Simulation summary

1. CdSbO2Cl in P21/m, (010) surface, 10.0 Å film: r²SCAN surface energy 0.56 J/m²
2. Ni3Ge4 in C2/m, (001) surface, 4.7 Å film: PET-OMat-S (machine-learned potential) surface energy 1.02 J/m²
3. Hf3In4 in P4/mbm, (100) surface, 15.2 Å film: HSE12 (remark: doubtful: it includes the strain energy of another functional's geometry) surface energy 1.50 J/m²
4. CrNi5 in P4/mmm, (101) surface plane, 9.5 Å thick film: r2SCAN+rVV10 (remark: doubtful: the cells may be in different spin or electronic states, so their differences needn't come from the stated change) surface energy 2.82 J/m²
5. TaW2Mo4 in I4mm, (110) surface plane, 11.1 Å thick film: PET-MAD-S 1.6 (machine-learned potential) surface energy 3.11 J/m²
6. WMoCrC3 in P3m1, (11-20) surface plane, 8.5 Å thick film: HSEsol (remark: doubtful: it includes the strain energy of another functional's geometry) surface energy 3.96 J/m²
7. Heusler ScCu2Ga in Fm-3m, (110) surface, 4.3 Å film: WC (remark: doubtful: it includes the strain energy of another functional's geometry) surface energy 1.74 J/m²
8. CaGa2Al2 in P4/nmm, (100) surface plane, 4.3 Å thick film: PET-OMat-S (machine-learned potential) surface energy 0.71 J/m²